Formula  Space group  System  Method  Theoretical bandgap [eV]
Ga2Al3  R-3m  (10-11) surface, 7.5 Å film  vdW-DF-C09  0.0
ZrAuIn  #194  -  BLYP  0.0
SrH₂PbO₂Br₂  #8  -  DFT-HSE06  4.2
HfRuPdGa (1 0 0)  #119  10.5 Å film  DFT-HSE06  0.0
Ba₃Ga₄Si₂ (1 1 0)  #12  8.1 Å film  DFT-HSE06  0.0
Co₂Pd₂Ni₅ (1 0 0)  #12  5.1 Å film  DFT-r2SCAN  0.0
Sr₃Al₂Sn₂ (1 0 0)  #71  8.9 Å film  DFT-HSE06  0.0
Au₃Ag₆In₂  -  (001)-cut slab, about 10 Å thick (on the ordered crystal's own axes)  DFT-HSE06  0.0
Na₂Tl₃Br₅  #12  -  HSE03  3.3
Ti4WRu3  P4/mmm  -  r2SCAN+rVV10  0.0
Ca₂MgNi₂  #71  -  vdW-DF-cx  0.0
PdCoIn₄  #123  -  DFT-HSE06  0.0
Cd₂Zn₃HgS₃Se₃  #8  -  DFT-HSE06  1.7
Sc₂In₃N₅  #160  -  HISS  2.4
Cu₂ZrF₈ (1 0 1)  #97  9.4 Å film  HISS  6.2
Ca₃Ni₄In₄  -  (001)-cut slab, about 8 Å thick (on the ordered crystal's own axes)  DFT-HSE06  0.0